| Crystal | Symmetry | Case | Functional | Volume [Å³/atom] |
|---|---|---|---|---|
| In₂Ga₂N₃As | Pmm2 | - | PET-OMat-S (machine-learned potential) | 16.4 |
| InBr₂I | P6₃/mmc | - | DFT (PBEsol) | 45.5 |
| MgPb2SnS4 | C2/m | at 3 GPa | rMS-RPBEl | 23.2 |
| ordered Ba₀.₅Sr₀.₅NbO₃ | Fm3̄m | under an applied pressure of 2.5 GPa | DFT (PBEsol) | 13.1 |
| Hf₂SbS | R3m | - | optB86b-vdW | 20.0 |
| Ti2Pt2GeSi | R3m | - | PET-OMat-S (machine-learned potential) | 17.5 |
| SrYAgSe₃ | Cmcm | - | DFT (PBEsol) | 24.6 |
| HfZr₂Co₃Zn₃In₃ | Imm2 | under biaxial strain of +1% in the (001) plane | r2SCAN+SOC | 16.1 |
| In₂Sc₃P₄N | Cm | - | r2SCAN meta-GGA | 18.9 |
| PdPt3Ag | C2/c | - | PET-OMat-S (machine-learned potential) | 15.8 |
| Ba₂O₂Te | C2/m | - | r2SCAN+D3(BJ)-ATM | 25.9 |
| Hf₂ZrTe₄SSe | Cm | - | HSE06+D3(BJ) | 26.4 |
| In2Al5As4Sb3 | R3m | - | r2SCAN meta-GGA | 27.1 |
| FrKF₂ | R3̄m | - | r2SCAN+SOC | 23.7 |
| V₂MoMn | F4̄3m | - | mBEEF | 12.8 |
| CuSnBi | F4̄3m | - | r2SCAN meta-GGA | 24.3 |